| compound | space group | case | method | calculated band gap Eg [eV] |
|---|---|---|---|---|
| Ag2SiS3 | Cc, no. 9 | - | TASK | 2.7 |
| Mg2TaN3 | C2/c | - | DD-RSH-CAM | 3.1 |
| DyCsS2 | R-3m, no. 166 | keeping the CsLuS2 lattice | HSE06 | 0.0 |
| ordered CuInTe1.5S0.5 | C2, no. 5 | +2.4% [001] uniaxial strain | HSE06 | 1.0 |
| ZrPbIn2O6 | R3, no. 146 | - | HSE06 | 3.6 |
| Ag2YSb | P6_3/mmc, no. 194 | keeping the YPd2Sb lattice | HSE06 | 0.0 |
| KNiSbBr2Cl4 | C2 | - | LDA | 0.6 |
| Ti3SnO8 | P2 | -0.75% uniaxial strain along [100] | HSE06 | 3.9 |
| VKCs2I6 | Fm-3m, no. 225 | - | LDA | 0.0 |
| SnCdAg2SSe3 | Cm, no. 8 | - | HSE12s | 0.9 |
| Fe2Hf | Fd-3m, no. 227 | - | PBEsol+DMFT | 0.0 |
| Sc3AuIn2 | P4/mmm | - | r2SCAN | 0.0 |